First-principles data

When the 12 Ga atoms in amorphous mixed oxide of indium, gallium and zinc in the atomic proportions 2:1:3 (defect-free, melt-quenched sample 3) is calculated with LAK on r2SCAN geometries (remark: such values missed their lab check; a learned potential made the glass), the mean absolute ⁷¹Ga quadrupolar coupling constant C_Q over all sites is 13.6 MHz, the average magnitude of C_Q(⁷¹Ga) for the 9 Ga atoms bonded to 4 O is 13.8 MHz and the average magnitude of C_Q(⁷¹Ga) for the 3 Ga atoms bonded to 5 O is 13.1 MHz.
We ran r2SCAN with semicore states on the 36 Ga atoms in amorphous Ga-Zn oxide (Ga:Zn = 1:1) (defect-free, quenched sample 8) (remark: such values missed their lab check; a learned potential made the glass) and found that its mean absolute ⁷¹Ga quadrupolar coupling constant C_Q over all sites is 15.2 MHz, its average magnitude of C_Q(⁷¹Ga) for the 28 Ga atoms bonded to 4 O is 15.1 MHz and its average magnitude of C_Q(⁷¹Ga) for the 8 Ga atoms bonded to 5 O is 15.4 MHz.
We ran LAK on r2SCAN geometries on the 48 Ga atoms in amorphous Ga-Zn-O with Ga:Zn = 2:1 (defect-free, melt-quenched sample 8) (remark: such values missed their lab check; a learned potential made the glass) and found that its mean absolute ⁷¹Ga quadrupolar coupling constant C_Q over all sites is 15.1 MHz, its average magnitude of C_Q(⁷¹Ga) for the 38 Ga atoms bonded to 4 O is 15.8 MHz and its average magnitude of C_Q(⁷¹Ga) for the 10 Ga atoms bonded to 5 O is 12.5 MHz.